Computed values

crystal  space group  system  theory  remark  result
orthorhombic ordered AlP0.8As0.2  Imm2, orthorhombic  uniaxial strain ε = -3% along [100]  WC  -  hole conductivity effective mass (directional harmonic mean) 0.407 m_e; strain-induced change in total energy 7.404 meV atom⁻¹; uniaxial stress (tension positive) -3.782 GPa
rhombohedral Li2MoO6Zr  R3, rhombohedral  sheared by +4.5% between the [11-20] and [0001] axes  PBE  doubtful  hole conductivity effective mass (directional harmonic mean) 2.407 m_e
HfZr2SiO8  P-4m2  -  PW91  doubtful  hole conductivity effective mass (directional harmonic mean) 1.368 m_e
rhombohedral ordered Sn0.2Si0.8C  R3m, rhombohedral  sheared by +2.25% between the [1-100] and [0001] axes  GFN1-xTB (tight binding)  -  hole conductivity effective mass (directional harmonic mean) 1.156 m_e; strain-induced change in total energy 1.712 meV atom⁻¹; stress in shear 2.095 GPa